First-principles data

| Compound | System | Theory | Remark | Result |
|---|---|---|---|---|
| interstitial O in amorphous Ga2O3 | at a site where it rests at charge 0 as a peroxide ion, with O bonded to Ga at 1.86 Å, Ga at 2.16 Å, and O bonded to Ga at 1.90 Å, Ga at 2.16 Å, Fermi level at the conduction band minimum, against ½O2 | HISS | a learned potential made the glass; not checked against measurements, and a related check on crystals missed; one site in one model | formation energy (charge 0) 0.68 eV; formation energy (charge -2) -2.70 eV |
| SiICH2CHCH2 adsorbed on Si-terminated CoSi2(111) | - | rev-vdW-DF2 | this method missed its lab check | formation energy (against CH4(g), SiH4(g), HI(g) and H2(g)) 0.86 eV |
| COH adsorbed on the Co (0001) facet | - | rev-vdW-DF2 | this method missed its lab check | formation energy (against CH4(g), H2O(g) and H2(g)) 1.30 eV |
| interstitial chlorine in low-density amorphous InGaZnO₄ (5.24 g/cm³) | site with chloride when q = -1, Cl–Zn and Cl–In bond lengths 2.47 and 2.68 Å respectively, n-type limit with EF at the CBM, vs. 1/2 Cl₂ | HSE | a learned potential made the glass; not checked against measurements; one site in one model | formation energy (charge -1) -1.27 eV |
| interstitial O in amorphous In-Ga-Zn oxide (In:Ga:Zn = 1:3:6) | at a site where it rests at charge 0 as a peroxide ion, with O bonded to Zn at 1.92 Å, Zn at 1.95 Å, Zn at 2.24 Å, and O bonded to Zn at 1.98 Å, Zn at 2.10 Å, Fermi level at the conduction band minimum, against ½O2 | HSE | a learned potential made the glass; not checked against measurements, and a related check on crystals missed; one site in one model; includes a lasting rearrangement of the glass | formation energy (charge -2) -0.99 eV |
| SiHF adsorbed on the Ir (211) facet | - | r²SCAN+rVV10//rev-vdW-DF2 | the same calculation in rev-vdW-DF2 missed its lab check; some starts fell apart, so it may be short-lived | formation energy (against HF(g), SiH4(g) and H2(g)) -3.46 eV |
| TaCpN adsorbed on N-terminated ε-TaN(10-11) | - | RPBE//rev-vdW-DF2 | the same calculation in rev-vdW-DF2 missed its lab check | formation energy (against Ta(s), CH4(g), NH3(g) and H2(g)) 4.44 eV |
| missing O atom near the interface of SiO₂ with 4H-SiC(112̄0) | 3.9 Å into the amorphous SiO2 from interface 1, at a site bonded to 2 Si, Fermi level at the VBM of 4H-SiC, against O2 molecules | HSE | one site in one model; not converged with the cell's size; not checked against measurements | formation energy (charge +2) 6.31 eV |
| single O₂ molecule in an interstitial position in amorphous 1:3 In-Zn oxide | void-adjacent sites (mean), Fermi energy at the CB minimum, w.r.t. O₂ gas | HSE06 (relaxed in HSE06) | a learned potential made the glass; not checked against measurements, and a related check on crystals missed; without dispersion | formation energy (charge 0) 1.65 eV; formation energy (charge -1) 0.85 eV; formation energy (charge -2) 0.53 eV |
| peroxide state of self-trapped holes (charge +2) in amorphous In-Zn oxide with cation ratio In:Zn = 1:1 | EF at the conduction band minimum, pristine-film reference, on atoms within a few Å of an O site with states at the VBM (original first shell: 2 Zn at 1.90 and 1.92 Å, 1 In at 2.13 Å) | DD-PBE0 | a learned potential made the glass; not checked against measurements, and a related check on crystals missed; one site in one model; includes a lasting rearrangement of the glass | formation energy (charge +2) 3.05 eV |
| interstitial H near the a-HfO₂/a-SiO₂ interface | 2.3 Å inside a-SiO₂ from interface 2, coordinated by 1 O (q = +1) or 1 Si (q = -1), EF = EV of a-HfO₂, H₂ molecule reference | HSE | one site in one model; not converged with the cell's size; not checked against measurements | formation energy (charge -1) 3.98 eV |
| SiOC(CH₃)(CHC(CH₃)(O)) on Cu(111) | - | RPBE//rev-vdW-DF2 | the same calculation in rev-vdW-DF2 missed its lab check; some starts fell apart, so it may be short-lived | formation energy (against CH4(g), H2O(g), SiH4(g) and H2(g)) 6.80 eV |